A free-standing 2D crystal of tetragonal SnO (2-layer slab) was studied in PBE+D3(BJ), where its energy of cleavage equals 0.57 J/m^2.